methyl-functionalized amorphous SiO2 (model of SiOCH) with 2.8 Si-CH3/nm² and 1.4 OH/nm², reaction O-[C3H9Si]* + NiCp2 → O-Ni(C5H5)* + [C3H9Si]C5H5 (NiCp2 = bis(cyclopentadienyl)nickel) at a full inhibitor layer of (dimethylamino)trimethylsilane (bound by SiMe3(NMe2) + H* → SiC3H9* + C2H7N; 0.7 per nm²), 1.45 nm² surface unit cell by r²SCAN+rVV10 (remark: an unconfirmed saddle; its electronic state is in doubt; one patch of a glass that a learned potential made; the slab may have a lower form) -> r‡(Si–C) for the reacting atoms 2.21 Å, r‡(Ni–O) for the reacting atoms 1.98 Å, r‡(Si–O) for the reacting atoms 2.03 Å, shortest reacting Ni–C distance at the TS (of 5) 2.04 Å, d(Ni–C)_TS, longest of 5 reacting pairs 3.48 Å